Simulation summary

| Formula | Symmetry | Method | Result |
|---|---|---|---|
| UCe₄O₈S₂ | R3̄m | r2SCAN+rVV10 | cerium 5d occupation number per atom 1.5; band center ε_5d − EF of occupied Ce states -4.40 eV; cerium 4f occupation number per atom 1.0; band center ε_4f − EF of occupied Ce states -2.00 eV; uranium 6d occupation number per atom 1.5; band center ε_6d − EF of occupied U states -5.75 eV |
| cubic lead titanate | - | r2SCAN | lead 6s occupation number per atom 1.9; centroid of the occupied Pb 6s PDOS (E_VBM = 0) -5.67 eV; lead 6p occupation number per atom 0.8; centroid of the occupied Pb 6p PDOS (E_VBM = 0) -3.66 eV; titanium 3d occupation number per atom 1.9; centroid of the occupied Ti 3d PDOS (E_VBM = 0) -3.72 eV |
| LiC₅H₃O₂N₄·2H₂O | P1 | r2SCAN+rVV10 | hydrogen 1s occupation number per atom 0.4; centroid of the occupied H 1s PDOS (E_VBM = 0) -7.74 eV |
| AlNbTa₁₄ | Cmmm | r2SCAN | tantalum 5d occupation number per atom 4.0; band center ε_5d − EF of occupied Ta states -1.78 eV; niobium 4d occupation number per atom 4.4; band center ε_4d − EF of occupied Nb states -1.70 eV; aluminum 3p occupation number per atom 2.5; band center ε_3p − EF of occupied Al states -2.77 eV |
| Mo₂V₁₃ | P1̄ | r2SCAN | vanadium 3d occupation number per atom 3.9; band center ε_3d − EF of occupied V states -1.48 eV; molybdenum 4d occupation number per atom 5.5; band center ε_4d − EF of occupied Mo states -2.24 eV |
| Bi₂Zr₅ | C2/c | r2SCAN | zirconium 4d occupation number per atom 3.1; band center ε_4d − EF of occupied Zr states -1.46 eV; bismuth 6s occupation number per atom 1.6; band center ε_6s − EF of occupied Bi states -11.65 eV; bismuth 6p occupation number per atom 3.6; band center ε_6p − EF of occupied Bi states -3.50 eV |
| RuVAs | Pnma | r2SCAN | arsenic 4p occupation number per atom 3.6; band center ε_4p − EF of occupied As states -5.00 eV |
| FeSn2(BO3)2 | C2/m | r2SCAN+U+rVV10 | boron 2p occupation number per atom 1.0; centroid of the occupied B 2p PDOS (E_VBM = 0) -6.35 eV; oxygen 2p occupation number per atom 5.0; centroid of the occupied O 2p PDOS (E_VBM = 0) -4.69 eV |
| LaNiRhSbP | P4/nmm | r2SCAN | lanthanum 5d occupation number per atom 2.3; band center ε_5d − EF of occupied La states -2.78 eV; lanthanum 4f occupation number per atom 0.2; band center ε_4f − EF of occupied La states -1.90 eV; nickel 3d occupation number per atom 9.0; band center ε_3d − EF of occupied Ni states -1.69 eV |
| In₈RuY₂ | P4/mmm | r2SCAN | indium 5p occupation number per atom 1.9; band center ε_5p − EF of occupied In states -3.19 eV |
| Ti₄La₂LiNaO₁₂ | P1 | r2SCAN | lanthanum 5d occupation number per atom 1.1; centroid of the occupied La 5d PDOS (E_VBM = 0) -2.90 eV; lanthanum 4f occupation number per atom 0.2; centroid of the occupied La 4f PDOS (E_VBM = 0) -1.77 eV; titanium 3d occupation number per atom 2.0; centroid of the occupied Ti 3d PDOS (E_VBM = 0) -3.19 eV |
| GaAu₁₁La | C2/m | r2SCAN | gallium 4s occupation number per atom 1.3; band center ε_4s − EF of occupied Ga states -7.30 eV; gallium 4p occupation number per atom 2.5; band center ε_4p − EF of occupied Ga states -4.26 eV |
| ZrBe2 | P6/mmm | r2SCAN | zirconium 4d occupation number per atom 2.8; band center ε_4d − EF of occupied Zr states -1.54 eV |
| Sn₃ZnBa₂ | Fmmm | r2SCAN | tin 5p occupation number per atom 3.5; band center ε_5p − EF of occupied Sn states -2.43 eV |
| OsNbLiGe | F4̄3m | r2SCAN | germanium 4p occupation number per atom 3.1; centroid of the occupied Ge 4p PDOS (E_VBM = 0) -3.79 eV |
| UTlKO₄ | I4mm | r2SCAN | potassium 3p occupation number per atom 6.0; centroid of the occupied K 3p PDOS (E_VBM = 0) -12.49 eV; thallium 6s occupation number per atom 1.8; centroid of the occupied Tl 6s PDOS (E_VBM = 0) -3.32 eV; thallium 6p occupation number per atom 0.5; centroid of the occupied Tl 6p PDOS (E_VBM = 0) -2.66 eV |
| Zn₂TiMg | Fm3̄m | r2SCAN | titanium 3d occupation number per atom 3.4; band center ε_3d − EF of occupied Ti states -1.74 eV; zinc 3d occupation number per atom 10; band center ε_3d − EF of occupied Zn states -7.77 eV |
| Mn₄Sc₂Si₅ | Ibam | r2SCAN | scandium 3d occupation number per atom 2.1; band center ε_3d − EF of occupied Sc states -2.54 eV; manganese 3d occupation number per atom 5.9; band center ε_3d − EF of occupied Mn states -2.47 eV; silicon 3p occupation number per atom 3.1; band center ε_3p − EF of occupied Si states -3.91 eV |
| PtPd₄Ta | C2/m | r2SCAN | tantalum 5d occupation number per atom 3.6; band center ε_5d − EF of occupied Ta states -3.44 eV; palladium 4d occupation number per atom 9.2; band center ε_4d − EF of occupied Pd states -3.32 eV; platinum 5d occupation number per atom 9.0; band center ε_5d − EF of occupied Pt states -3.52 eV |
| Cs2KInCl5 | Cmc21 | r2SCAN+rVV10 | cesium 5p occupation number per atom 6.0; band center ε_5p − EF of occupied Cs states -8.48 eV; potassium 3p occupation number per atom 6.0; band center ε_3p − EF of occupied K states -13.93 eV; indium 5s occupation number per atom 1.3; band center ε_5s − EF of occupied In states -4.37 eV |
| Ti2Pt9Al | P4/mmm | r2SCAN | titanium 3d occupation number per atom 2.7; band center ε_3d − EF of occupied Ti states -3.26 eV; platinum 5d occupation number per atom 8.9; band center ε_5d − EF of occupied Pt states -3.88 eV; aluminum 3p occupation number per atom 2.1; band center ε_3p − EF of occupied Al states -5.13 eV |
| C₁₆H₂₈N₂O₄ | P1̄ | r2SCAN+rVV10 | nitrogen 2p occupation number per atom 3.2; centroid of the occupied N 2p PDOS (E_VBM = 0) -4.56 eV |
| PdCdCsF₅ | Imma | r2SCAN | cesium 5p occupation number per atom 6.0; centroid of the occupied Cs 5p PDOS (E_VBM = 0) -7.18 eV; cadmium 4d occupation number per atom 9.9; centroid of the occupied Cd 4d PDOS (E_VBM = 0) -7.34 eV; palladium 4d occupation number per atom 8.4; centroid of the occupied Pd 4d PDOS (E_VBM = 0) -2.06 eV |
| Bi₅Sn₄Ba₂ | C2/m | r2SCAN+rVV10 | bismuth 6s occupation number per atom 1.9; band center ε_6s − EF of occupied Bi states -10.85 eV; bismuth 6p occupation number per atom 3.3; band center ε_6p − EF of occupied Bi states -2.60 eV |
| BiNiMg₄ | C2/c | r2SCAN | nickel 3d occupation number per atom 9.1; band center ε_3d − EF of occupied Ni states -1.80 eV; bismuth 6s occupation number per atom 1.9; band center ε_6s − EF of occupied Bi states -11.48 eV; bismuth 6p occupation number per atom 4.8; band center ε_6p − EF of occupied Bi states -3.01 eV |
| Ir₅Hf₂Ge | Pbam | r2SCAN | hafnium 5d occupation number per atom 3.0; band center ε_5d − EF of occupied Hf states -3.96 eV; iridium 5d occupation number per atom 8.0; band center ε_5d − EF of occupied Ir states -3.38 eV; germanium 4s occupation number per atom 1.3; band center ε_4s − EF of occupied Ge states -10.23 eV |
| LaZn5Al7 | Imm2 | r2SCAN | aluminum 3p occupation number per atom 2.4; band center ε_3p − EF of occupied Al states -4.22 eV |
| GdSeO₃F | P1̄ | r2SCAN | oxygen 2p occupation number per atom 4.9; centroid of the occupied O 2p PDOS (E_VBM = 0) -2.49 eV; fluorine 2p occupation number per atom 5.6; centroid of the occupied F 2p PDOS (E_VBM = 0) -3.41 eV |
| SnSr₆Ge₂ | Immm | r2SCAN | germanium 4p occupation number per atom 4.0; band center ε_4p − EF of occupied Ge states -1.51 eV |
| Pt₄CrY₂Ge₃ | P4̄m2 | r2SCAN | yttrium 4d occupation number per atom 2.0; band center ε_4d − EF of occupied Y states -2.78 eV; chromium 3d occupation number per atom 4.9; band center ε_3d − EF of occupied Cr states -1.94 eV; platinum 5d occupation number per atom 9.0; band center ε_5d − EF of occupied Pt states -4.10 eV |
| alpha-dinitrogen tetroxide | - | r2SCAN+rVV10 | nitrogen 2p occupation number per atom 2.0; centroid of the occupied N 2p PDOS (E_VBM = 0) -7.31 eV; oxygen 2p occupation number per atom 4.2; centroid of the occupied O 2p PDOS (E_VBM = 0) -4.12 eV |
| C12H12Br2N8 | C2/c | r2SCAN+rVV10 | bromine 4p occupation number per atom 5.1; centroid of the occupied Br 4p PDOS (E_VBM = 0) -1.77 eV |